r²SCAN gives monoclinic Cl2H4O2V (space group C2/m) (remark: not the ground state) a theoretical band gap Eg of 2.17 eV. HISS predicts that the monoclinic ordered Cd0.4Zn0.6S(100) surface (space group C2) (8.8 Å film) has a theoretical band gap Eg of 2.68 eV. rev-vdW-DF2 predicts that the tetragonal GeLaRh(110) surface (space group I4_1md) (6.1 Å film) has a DOS within ~0.2 eV of EF of 0.847 states/eV per atom. r²SCAN+SOC predicts that Vac_W[0] in monoclinic Ge3SiTiW (space group C2) (36-atom cell, from the pure elements) (remark: doubtful: it includes the strain energy of another functional's geometry) has a defect formation enthalpy ΔHf of 1.28 eV. r²SCAN predicts that the cubic NbSi(001) surface (space group P2_13) (10.0 Å film) has a DOS within ~0.2 eV of EF of 0.518 states/eV per atom. r²SCAN+SOC predicts that Zr_Ti in orthorhombic CuPdRhTi (space group Pmmm) (1 in 8) has a DOS within ~0.4 eV of EF of 0.373 states/eV per atom. PBEsol gives the cubic YZn2Zr(110) surface (space group Fm-3m) (4.8 Å film) a work function of 3.12 eV. As measured, FePd3 (Cu3Au type, Pm-3m) has an ordered moment of 2.73 μB (for Fe, 300 K, neutron diffraction and magnetization). r²SCAN+rVV10 gives hexagonal FePd3 (space group P6_3/mmc) a DOS within ~0.4 eV of EF of 0.651 states/eV per atom, a spin polarization near EF of -39.83 % and a maximum local spin moment of 3.572 μ_B. HISS gives hexagonal InPd2Sr (space group P6_3/mmc) a DOS within ~0.2 eV of EF of 0.404 states/eV per atom. r²SCAN gives Fe_i[0] in trigonal FeS6Ti3 (space group P-31c) (40-atom cell) a DOS within ~0.4 eV of EF of 0.510 states/eV per atom, a spin polarization near EF of -50.83 %, a M_tot per cell of 17.91 μ_B and a maximum local spin moment of 3.436 μ_B. rVV10 gives a sheet of Hf2ZrV2Se10 (space group C2/m) (1 layer) a DOS within ~0.2 eV of EF of 0.476 states/eV per atom, a spin polarization near EF of 79.03 % and a maximum local spin moment of 1.255 μ_B. r²SCAN predicts that the (101) surface of MoSi2-type Au2Al (space group I4/mmm) (15.6 Å film) has a work function of 4.77 eV. PBEsol predicts that Ti_Se (site 2 of 2) in β-O2Se (1 in 8) (remark: doubtful: it includes the strain energy of another functional's geometry) has a substitution energy of -6.39 eV. PBEsol gives SrCa3Ag3Pd (space group Pmm2) an E_f of -0.34 eV/atom. HSE06 gives Bi_Te (4-fold site) in orthorhombic BaMgO7Te2 (space group Ama2) (1 in 12) an a-axis lattice constant of 5.578 Å, a lattice constant b of 15.40 Å, a lattice parameter c of 7.324 Å, an average distance from the impurity site to the 4 nearest atoms of 2.098 Å and a relative change in volume per atom of 0.590 %. PET-MAD-S 1.6 (machine-learned potential) predicts that orthorhombic AlB5V4 (space group Amm2) has a Debye temperature from elastic constants of 875.0 K. HSE06 predicts that Ga_P[0] (next to 4 Al) in orthorhombic Al4GaIn2P7 (space group Imm2) (28-atom cell) (remark: doubtful: the moment doesn't fit the electron count, so bands are partly filled on this k-mesh) has a theoretical largest Eg near the Fermi energy of 0.585 eV, a theoretical HOMO-LUMO gap of 0.000 eV, a M_tot per cell of 1.5 μ_B and a maximum local spin moment of 0.273 μ_B. r²SCAN+D3(BJ) predicts that a neutral In vacancy (site 1 of 3) in In3Ga3As2Sb4 (space group P3m1) (36-atom cell) (remark: doubtful) has a M_tot per cell of 0.333 μ_B and a maximum local spin moment of 0.047 μ_B. DD-PBE0 predicts that triclinic GeSi13 (space group P1) has a theoretical largest Eg near the Fermi energy of 0.962 eV and a theoretical HOMO-LUMO gap of 0.962 eV. r²SCAN predicts that Co_Ru in orthorhombic AgCuO4Ru (space group Imma) (1 in 4) has an a-axis lattice constant of 5.609 Å, a lattice constant b of 5.951 Å, a lattice parameter c of 9.871 Å, an average distance from the impurity site to the 6 nearest atoms of 1.894 Å and a relative change in volume per atom of -2.765 %. MACE-MPA-0 (machine-learned potential) predicts that a neutral Al vacancy (site 3 of 3) in FeIr4Al3 (space group P4/mmm) (32-atom cell, from the pure elements) has a defect formation enthalpy ΔHf of 2.69 eV. r²SCAN predicts that trigonal CdNa2STe (space group P3m1) has an a-axis lattice constant of 4.594 Å and a lattice parameter c of 7.214 Å. rMS-RPBEl predicts that the (11-20) surface of BaSrBiAt (space group R3m) (5.0 Å film) has an electron affinity of 2.09 eV. SOGGA11 gives As_Ge (site 1 of 2) in hexagonal Fe3Ge2Mn3 (space group P-6m2) (1 in 6) a DOS within ~0.4 eV of EF of 1.211 states/eV per atom, a spin polarization near EF of 3.63 % and a maximum local spin moment of 1.978 μ_B. r²SCAN gives Li_Cr[0] in tetragonal CrLi2NaO4 (space group I-42m) (32-atom cell) a mean radial shift ⟨Δr⟩ of the defect's first neighbours (negative if inward) of 0.197 Å and a maximum host-atom displacement of 0.451 Å. SG4 predicts that Sn substituting for Sb in Sc2SbSe (space group Pnma) (1 in 8) has a DOS within ~0.4 eV of EF of 0.498 states/eV per atom. PBEsol predicts that Ti substituting for Sc in YScO3 (space group Pnma) (1 in 8) has a M_tot per cell of 1 μ_B and a maximum local spin moment of 0.612 μ_B. HSE06 gives the tetragonal C2CuNa(110) surface (space group P4/mmm) (10.5 Å film) an electron affinity of 3.45 eV. HSE06 gives the tetragonal BiTaTi2(110) surface (space group P4/mmm) (4.9 Å film) a theoretical band gap Eg of 0.00 eV. HSEsol predicts that the tetragonal CoFeMnNi(100) surface (space group I-4m2) (3.5 Å film) has a work function of 4.35 eV. r²SCAN gives the tetragonal Cu4Y(001) surface (space group I4/mmm) (6.7 Å film) a surface energy σ of 1.26 J m-2. HSE06 predicts that Ar_i[0] in hexagonal Ga2Hf6Pd (space group P-62m) (27-atom cell) has a DOS within ~0.4 eV of EF of 0.540 states/eV per atom.